Li$_3$SbO$_4$ (P2/c)
functional: r²SCAN
highest Γ-point phonon frequency without LO–TO splitting: 722 cm^-1
position of the strongest Raman peak between 700 and 1400 cm⁻¹: 722 cm^-1
scattering efficiency S of the strongest band at Raman shifts from 700 to 1400 cm⁻¹: 154.8 10⁻⁹ per cm and steradian
integrated intensity of the strongest Raman peak between 700 and 1400 cm⁻¹ relative to the whole spectrum: 40 %
differential Raman cross-section per unit volume summed over all non-LO lines between 700 and 1400 cm⁻¹: 154.8 10⁻⁹ per cm and steradian

NaZn$_4$As$_3$ (R$\bar{3}$m), (0001) slab
functional: r2SCAN+rVV10
specific surface energy: 0.6 J/m2

Sc$_2$GeI$_2$ (R$\bar{3}$m)
functional: r2SCAN's bands fitted to HSE06's (with spin-orbit coupling)
electronic band gap used (HSE06 hybrid functional, spin-orbit effects included): 0.26 eV

Ca$_2$Ag$_5$ (Ibam), (021) slab
functional: r²SCAN
work function Φ: 3.3 eV